Computed values

We ran harmonic transition-state theory on optB88-vdW//rev-vdW-DF2 on the reaction Zr(CH3)* → Zr(CH2)* + H* on Si-terminated ZrSi2(021) (axes c < a < b) (remark: the same calculation in rev-vdW-DF2 missed its lab check on barriers; the barrier may be too low, as DFT didn't follow the whole path) and found that its log10 kf(200 °C) in s⁻¹ is 0.1, its log10 kf(300 °C) in s⁻¹ is 2.0, its log10 kf(400 °C) in s⁻¹ is 3.3 and its log10 of the reverse reaction rate per site in s⁻¹ at unit coverages and 300 °C is 3.2.
When CCO* → C2* + O* on Mo(321) is calculated with harmonic transition-state theory on rev-vdW-DF2 (remark: this method missed its lab check on barriers), the log10 kf(200 °C) in s⁻¹ is 10.2, the log10 kf(300 °C) in s⁻¹ is 10.7, the log10 kf(400 °C) in s⁻¹ is 11.1 and the log10 of the reverse reaction rate per site in s⁻¹ at unit coverages and 300 °C is -3.7.
We ran harmonic transition-state theory on r2SCAN+rVV10//rev-vdW-DF2 on the surface reaction CHCHC_ads → CHC_ads + CH_ads on Rh(111) with a N precoverage of 4.0 × 10¹⁴ atoms/cm² (surface cell area 1.01 nm²) (remark: the same calculation in rev-vdW-DF2 missed its lab check on clean surfaces' barriers; the slab's lower magnetic state isn't used) and found that its log10 kf(200 °C) in s⁻¹ is 0.5, its log10 kf(300 °C) in s⁻¹ is 2.8, its log10 kf(400 °C) in s⁻¹ is 4.4 and its log10 of the reverse reaction rate per site in s⁻¹ at unit coverages and 300 °C is 3.5.
We ran harmonic transition-state theory on optB88-vdW//rev-vdW-DF2 on the reaction C2H2* → 2 CH* on Si-terminated PtSi(011) (axes b < a < c) (remark: the same calculation in rev-vdW-DF2 missed its lab check on barriers; the surface itself rearranges) and found that its log10 kf(200 °C) in s⁻¹ is -16.2, its log10 kf(300 °C) in s⁻¹ is -11.1, its log10 kf(400 °C) in s⁻¹ is -7.6, its log10 of the reverse reaction rate per site in s⁻¹ at unit coverages and 300 °C is 4.9 and its log10 of the reactive uptake coefficient per gas-surface collision at T = 300 °C is -8.8.
We ran harmonic transition-state theory on RPBE//rev-vdW-DF2 on the reaction W(CO)2* → W(CO)* + CO* on Si-terminated tetragonal WSi2(112) and found that its log10 kf(200 °C) in s⁻¹ is -4.2, its log10 kf(300 °C) in s⁻¹ is -1.4, its log10 kf(400 °C) in s⁻¹ is 0.6 and its log10 of the reverse reaction rate per site in s⁻¹ at unit coverages and 300 °C is 11.2.
When the Ta(NH)Br5*-to-Ta(HBr)NBr4* step on an ε-TaN(10-11) slab terminated by N atoms is calculated with harmonic transition-state theory on optB88-vdW//rev-vdW-DF2 (remark: the same calculation in rev-vdW-DF2 missed its lab check on barriers; only an estimate, as no saddle converged), the log10 kf(200 °C) in s⁻¹ is 3.3, the log10 kf(300 °C) in s⁻¹ is 5.3, the log10 kf(400 °C) in s⁻¹ is 6.7 and the lg(k_rev/s⁻¹) at 300 °C is 11.3.
When the reaction Ti(N(CH3)2)4* → Ti(CH3NCH2)(N(CH3)2)3* + H* on Si-terminated C54-TiSi2(111) precovered with 17.6 Ti per nm² (surface cell area 1.82 nm²) is calculated with harmonic transition-state theory on RPBE//rev-vdW-DF2 (remark: the program warned about an electronic state; the barrier may be too high, as the path starts above the reactants' lowest state; may be too fast, as any rise to the separated fragments isn't counted), the log10 kf(200 °C) in s⁻¹ is 4.1, the log10 kf(300 °C) in s⁻¹ is 5.5 and the log10 kf(400 °C) in s⁻¹ is 6.5.
We ran harmonic transition-state theory on RPBE//rev-vdW-DF2 on the decomposition of surface-bound Al(CH3)Br to surface-bound AlBr and CH3 on aluminum-terminated Al3Ta(110) (remark: the saddle has no imaginary mode on a rigid slab) and found that its log10 kf(200 °C) in s⁻¹ is 6.1, its log10 kf(300 °C) in s⁻¹ is 7.2 and its log10 kf(400 °C) in s⁻¹ is 8.0.
When HCHO* → HCO* + H* on Ru/Si-terminated RuSi(110) with the CsCl structure is calculated with harmonic transition-state theory on RPBE//rev-vdW-DF2, the log10 kf(200 °C) in s⁻¹ is 5.8, the log10 kf(300 °C) in s⁻¹ is 7.1, the log10 kf(400 °C) in s⁻¹ is 7.9, the log10 of the reverse reaction rate per site in s⁻¹ at unit coverages and 300 °C is 7.1 and the log10 of the reactive uptake coefficient per gas-surface collision at T = 300 °C is -7.8.
We ran harmonic transition-state theory on RPBE//rev-vdW-DF2 on the reaction Ru(C2H5)Cp(CO)2* → Ru(C2H4)Cp(CO)2* + H* on Ru(10-11) and found that its log10 kf(200 °C) in s⁻¹ is 5.3, its log10 kf(300 °C) in s⁻¹ is 6.6, its log10 kf(400 °C) in s⁻¹ is 7.5 and its log10 of the reactive uptake coefficient per gas-surface collision at T = 300 °C is -7.2.
When conversion of the ring species cyclo[C(CH3)N(CH3)SiHN(CH3)]* to cyclo[C(CH3)N(CH3)SiN(CH3)]* with release of H* onto Ir(111) is calculated with harmonic transition-state theory on RPBE//rev-vdW-DF2, the log10 kf(200 °C) in s⁻¹ is 1.5, the log10 kf(300 °C) in s⁻¹ is 3.6, the log10 kf(400 °C) in s⁻¹ is 5.1 and the log10 of the reverse reaction rate per site in s⁻¹ at unit coverages and 300 °C is 5.5.
When the reaction Co(CO)* → Co* + CO* on Si-terminated CoSi2(111) precovered with 2.7 Co per nm² (1.12 nm² cell) is calculated with harmonic transition-state theory on rev-vdW-DF2 (remark: this method missed its lab check on clean surfaces' barriers; only an estimate, as no saddle converged), the log10 kf(200 °C) in s⁻¹ is 2.1, the log10 kf(300 °C) in s⁻¹ is 3.8 and the log10 kf(400 °C) in s⁻¹ is 5.0.
We ran harmonic transition-state theory on optB88-vdW//rev-vdW-DF2 on the reaction cyclo[CH(SiCl)CHCHCHCH]* → (Cp)* + SiCl* on Si-terminated tetragonal MoSi2(112) (remark: the same calculation in rev-vdW-DF2 missed its lab check on barriers; the surface itself rearranges) and found that its log10 kf(200 °C) in s⁻¹ is 5.0, its log10 kf(300 °C) in s⁻¹ is 6.6 and its log10 kf(400 °C) in s⁻¹ is 7.7.
When the reaction cyclo[CH2CH2CH2CHCHCH]* → chd* + H* on Si-terminated Mo3Si(110) (chd: 1,3-cyclohexadiene) is calculated with harmonic transition-state theory on rev-vdW-DF2 (remark: this method missed its lab check on barriers), the log10 kf(200 °C) in s⁻¹ is 2.8, the log10 kf(300 °C) in s⁻¹ is 4.6, the log10 kf(400 °C) in s⁻¹ is 5.8 and the log10 of the reverse reaction rate per site in s⁻¹ at unit coverages and 300 °C is 7.9.
We ran harmonic transition-state theory on rev-vdW-DF2 on the surface reaction WO2Cl2* + Al* ⟶ WO2Cl* + AlCl* on the W(110) slab (remark: this method missed its lab check on barriers; a pose with a barely broken bond is lower; the barrier may be too low, as DFT didn't follow the whole path) and found that its base-10 logarithm of the per-site forward rate constant in s⁻¹ at 200 °C and unit coverages is 10.7, its base-10 logarithm of the per-site forward rate constant in s⁻¹ at 300 °C and unit coverages is 11.1 and its base-10 logarithm of the per-site forward rate constant in s⁻¹ at 400 °C and unit coverages is 11.4.
When the dissociation step *Ti(CH3)(NH)Cl3 → *Ti(NH)Cl3 + *CH3 on the (100) facet of TiN terminated by both N and Ti is calculated with harmonic transition-state theory on optB88-vdW//rev-vdW-DF2 (remark: the same calculation in rev-vdW-DF2 missed its lab check on barriers), the log10 kf(200 °C) in s⁻¹ is 1.9, the log10 kf(300 °C) in s⁻¹ is 3.7, the log10 kf(400 °C) in s⁻¹ is 4.9 and the log10 of the reverse reaction rate per site in s⁻¹ at unit coverages and 300 °C is -0.9.
When the reaction Hf(NH)Cl3* → Hf(HCl)NCl2* on Hf/N-terminated HfN(100) is calculated with harmonic transition-state theory on RPBE//rev-vdW-DF2 (remark: the program warned about an electronic state; probably too high; no saddle, and the path may rise further), the log10 kf(200 °C) in s⁻¹ is -18.4, the log10 kf(300 °C) in s⁻¹ is -12.8 and the log10 kf(400 °C) in s⁻¹ is -8.8.
We ran harmonic transition-state theory on rev-vdW-DF2 on the reaction Si2* → 2 Si* on Ni/Si-terminated NiSi(111) (remark: this method missed its lab check on barriers; an adsorbate's atoms are at most weakly bonded to each other; the barrier may be far too high, as the path may not begin at the reactant's lowest pose) and found that its log10 kf(200 °C) in s⁻¹ is 5.3, its log10 kf(300 °C) in s⁻¹ is 6.6 and its log10 kf(400 °C) in s⁻¹ is 7.5.
When the dissociation step *Al(CH3)2F → *Al(CH3)F + *CH3 on the (110) facet of IrAl terminated by both Al and Ir is calculated with harmonic transition-state theory on rev-vdW-DF2 (remark: this method missed its lab check on barriers), the log10 kf(200 °C) in s⁻¹ is 11.4, the log10 kf(300 °C) in s⁻¹ is 11.7, the log10 kf(400 °C) in s⁻¹ is 12.0, the log10 of the reverse reaction rate per site in s⁻¹ at unit coverages and 300 °C is 8.6 and the log10 of the reactive uptake coefficient per gas-surface collision at T = 300 °C is 0.0.
When the reaction SiCl3OH* → SiCl3* + OH* on Si-terminated Mo5Si3(110) is calculated with harmonic transition-state theory on rev-vdW-DF2 (remark: this method missed its lab check on barriers; the saddle is mainly another motion than the bond's breaking), the log10 kf(200 °C) in s⁻¹ is 4.4, the log10 kf(300 °C) in s⁻¹ is 5.7, the log10 kf(400 °C) in s⁻¹ is 6.6, the log10 of the reverse reaction rate per site in s⁻¹ at unit coverages and 300 °C is -0.1 and the log10 of the reactive uptake coefficient per gas-surface collision at T = 300 °C is -7.2.
We ran harmonic transition-state theory on RPBE//rev-vdW-DF2 on the reaction AlH3(N(CH3)3)* → AlH2(N(CH3)3)* + H* on Al-terminated θ-CuAl2(001) precovered with 21.9 Cu per nm² (surface cell area 1.46 nm²) (remark: the surface itself rearranges; the layer rearranges into a lower form than its reference; an adsorbed state may be short-lived; it may split as it lands; the layer has a lower arrangement that the search missed; the barrier may be far too high, as the path may not begin at the reactant's lowest pose; counts from the reactant's rearranged layer; the top may be too high, as its layer is in a higher form than the reactant's; the layer is metastable; may be too fast, as any rise to the separated fragments isn't counted) and found that its log10 kf(200 °C) in s⁻¹ is 1.8, its log10 kf(300 °C) in s⁻¹ is 3.7 and its log10 kf(400 °C) in s⁻¹ is 5.1.
When the *BHN(C(CH3)(NCH(CH3)2))(CH(CH3)2) → *BN(C(CH3)(NCH(CH3)2))(CH(CH3)2) + *H step on cobalt (0001) is calculated with harmonic transition-state theory on optB88-vdW//rev-vdW-DF2 (remark: the same calculation in rev-vdW-DF2 missed its lab check on barriers), the log10 kf(200 °C) in s⁻¹ is 8.3, the log10 kf(300 °C) in s⁻¹ is 9.0, the log10 kf(400 °C) in s⁻¹ is 9.6 and the log10 of the reverse reaction rate per site in s⁻¹ at unit coverages and 300 °C is 6.2.
We ran harmonic transition-state theory on RPBE//rev-vdW-DF2 on the elementary step TaCl5(ads) + H(ads) → TaCl4(ads) + HCl(ads) on the Si-terminated (10-12) surface of TaSi2 and found that its base-10 logarithm of the per-site forward rate constant in s⁻¹ at 200 °C and unit coverages is -3.3, its base-10 logarithm of the per-site forward rate constant in s⁻¹ at 300 °C and unit coverages is -0.3, its base-10 logarithm of the per-site forward rate constant in s⁻¹ at 400 °C and unit coverages is 1.8 and its log10 of the reverse reaction rate per site in s⁻¹ at unit coverages and 300 °C is 3.5.
We ran harmonic transition-state theory on rev-vdW-DF2 on the decomposition of surface-bound Nb(CH3O)3 to surface-bound Nb(CH3O)2 and CH3O on silicon-terminated NbSi2(10-12) (remark: this method missed its lab check on barriers; the surface itself rearranges) and found that its log10 kf(200 °C) in s⁻¹ is 10.2, its log10 kf(300 °C) in s⁻¹ is 10.7, its log10 kf(400 °C) in s⁻¹ is 11.0 and its log10 of the reverse reaction rate per site in s⁻¹ at unit coverages and 300 °C is 6.3.